{"formula": "trigonal Ce2PI2", "sg": "P-3m1", "xc": "r2SCAN+rVV10", "ΔE_f [eV atom⁻¹]": -1.71}
{"formula": "C-type InP3O9", "sg": "Cc", "xc": "r2SCAN", "C46 [GPa]": 4.6}